Computed values

[PBEsol] InLi2BS4 (Ama2): CBM effective mass = 0.20 m_e
[PBEsol] Y2Sc3GaN6 (Pm): enthalpy of formation = -1.62 eV per atom
[PBEsol] FeMnNi2 (P4/mmm): total magnetic moment per atom = 1.29 μ_B/atom
[PET-OMAD-S+D3(BJ) (machine-learned potential)] Cd3HgSeTe3 (Cm): bulk modulus B = 47 GPa